GFN1-xTB (tight binding) gives Sn3Ge5 (space group P-43m) a ΔE_mix vs. Fd-3m Ge and Fd-3m Sn of -183.4 meV atom⁻¹.
GFN1-xTB (tight binding) gives tetragonal ordered Sn0.75Ge0.25 (space group P-4m2, no. 115) a ΔE_mix vs. Fd-3m Ge and Fd-3m Sn of -182.1 meV atom⁻¹.